{"formula": "Ba2Ga3Si", "sg": "P-6m2", "xc": "PBEsol", "density of states within about 0.4 eV of the Fermi level [states/eV per atom]": 0.593}
{"formula": "TiMoGe4", "sg": "C2/m", "case": "neutral Ge vacancy (next to 5 Ge, 3 Mo and 2 Ti), 36-atom cell, from the pure elements", "xc": "HSE06", "remark": "doubtful: it includes the strain energy of another functional's geometry", "defect formation energy [eV]": 2.22}
{"formula": "O6PtSr2Ti", "sg": "I4/m", "xc": "PBEsol", "remark": "doubtful", "hole mass (harmonic mean over directions) [m_e]": 1.808}
{"formula": "Bi2SbScSe6", "sg": "Cm", "xc": "LDA", "remark": "doubtful: it includes the strain energy of another functional's geometry", "energy of formation [eV per atom]": -0.64}
{"formula": "F6FeFr3", "sg": "Fm-3m", "case": "(110) slab, 6.8 Å slab", "xc": "r2SCAN+rVV10", "net moment [μB per atom]": 0.50}
{"formula": "cubic F6GeK2", "case": "(110) slab, 8.7 Å slab", "xc": "WC", "ionization potential [eV]": 8.32}
{"formula": "Fe4Ge", "sg": "I4/m", "case": "(110) slab, 4.4 Å slab", "xc": "HSE12s", "remark": "doubtful", "work function [eV]": 3.63}
{"formula": "stishovite (SiO2)", "sg": "P42/mnm", "case": "As substituting for Si, 1 in 8", "xc": "r2SCAN", "remark": "doubtful", "substitution energy [eV]": 7.45}
{"formula": "zinc-blende ZnSe", "sg": "F-43m", "case": "Si substituting for Se, 1 in 16", "xc": "PBEsol", "remark": "doubtful", "substitution energy [eV]": 4.00}
{"formula": "NaGaAs", "sg": "C2/m", "case": "(001) surface, 21.3 Å film", "xc": "vdW-DF-C09", "remark": "doubtful: it includes the strain energy of another functional's geometry", "surface energy [J/m²]": 0.34}
{"formula": "antiperovskite Yb3SnO", "sg": "Pm-3m", "case": "Bi substituting for Sn, 1 in 8", "xc": "rev-vdW-DF2", "remark": "doubtful", "density of states within about 0.4 eV of the Fermi level [states/eV per atom]": 0.083}
{"formula": "InNi2Sn", "sg": "Pmm2", "case": "neutral tin-site vacancy (VSn) (site 2 of 3), 24-atom cell, chemical potentials of the pure elements", "xc": "SevenNet-0 (machine-learned potential)", "defect formation energy [eV]": 2.34}
{"formula": "Mg2SiZn", "sg": "Amm2", "xc": "HSE06", "density of states within about 0.2 eV of the Fermi level [states/eV per atom]": 0.227, "mean Fermi velocity [10⁵ m/s]": 10.28}
{"formula": "Cu4RuY5", "sg": "P4/mmm", "case": "(110) slab, 4.8 Å slab", "xc": "PBEsol", "remark": "doubtful", "density of states within about 0.2 eV of the Fermi level [states/eV per atom]": 0.836}
{"formula": "TaW7", "sg": "P4/mmm", "case": "lead dopant on a tantalum site (PbTa), substituted fraction x = 1/4", "xc": "r2SCAN", "substitution energy [eV]": 3.87}
{"formula": "SbSiV", "sg": "P4/nmm", "case": "(100) slab, 8.8 Å slab", "xc": "MVS", "remark": "doubtful", "work function [eV]": 4.55}
{"formula": "L12 Rh3Ti", "case": "yttrium dopant on a rhodium site (YRh), substituted fraction x = 1/24", "xc": "OFR2", "density of states within about 0.4 eV of the Fermi level [states/eV per atom]": 0.848}
{"formula": "Ba5LiNb4O15", "sg": "R-3m", "xc": "LDA", "density of states within about 0.4 eV of the Fermi level [states/eV per atom]": 0.148}
{"formula": "HgK2Se4Sn", "sg": "I-42m", "case": "(100) slab, 12.0 Å slab", "experiment": "bulk HgK2Se4Sn (tetragonal): band gap = 2.01 eV", "xc": "HSE06", "computed band gap [eV]": 2.62}
{"formula": "Pd4Si", "sg": "P4/nbm", "xc": "HSE06", "computed band gap [eV]": 0.00}
{"formula": "L21 AlCu2Sc", "xc": "r2SCAN", "density of states within about 0.4 eV of the Fermi level [states/eV per atom]": 0.369}
{"formula": "BaIn2Mg2Sr2", "sg": "R-3m", "xc": "SG4", "density of states within about 0.2 eV of the Fermi level [states/eV per atom]": 0.654}
{"formula": "Ir2PdTi3", "sg": "P4/mmm", "case": "(101) slab, 11.1 Å slab", "xc": "r2SCAN", "density of states within about 0.2 eV of the Fermi level [states/eV per atom]": 0.819}
{"formula": "AgPt4", "sg": "C2/m", "xc": "r2SCAN+rVV10", "density of states within about 0.2 eV of the Fermi level [states/eV per atom]": 1.326}
{"formula": "MoNb5W4", "sg": "P4/mmm", "case": "(110) slab, 9.1 Å slab", "xc": "PBEsol", "surface energy [J/m²]": 2.93}
{"formula": "Bi2La2PSc2", "sg": "I4/mmm", "xc": "HSE06", "computed band gap [eV]": 0.00}
{"formula": "Co2CuSn4", "sg": "R-3m", "xc": "r2SCAN+rVV10", "volume [Å³ per atom]": 18.1}
{"formula": "ullmannite-type IrSbSe", "case": "(001) slab, 6.2 Å slab", "xc": "TASK", "electron affinity [eV]": 4.15}
{"formula": "RhSi2Y2", "sg": "P4/mbm", "case": "(100) slab, 9.7 Å slab", "xc": "r2SCAN", "density of states within about 0.2 eV of the Fermi level [states/eV per atom]": 0.703}
{"formula": "Fe4Pt5Ni4", "sg": "P-1", "case": "neutral Ni-on-Pt antisite (next to 4 Fe and 8 Pt), 26-atom cell", "xc": "r2SCAN+rVV10", "density of states within about 0.4 eV of the Fermi level [states/eV per atom]": 0.663, "spin polarisation near the Fermi level [%]": -57.78, "net spin moment of the cell [μB]": 36.11, "largest spin moment on one atom [μB]": 3.348}
{"formula": "Ga8P5Sb3", "sg": "R3", "case": "neutral interstitial phosphorus (P_{i}), 32-atom simulation cell", "xc": "r2SCAN", "computed gap between filled and empty levels [eV]": 0.000}
{"formula": "As2In3Sb", "sg": "Cmc2_1", "case": "(110) slab, 4.3 Å slab", "xc": "r2SCAN", "computed smallest direct gap [eV]": 2.134}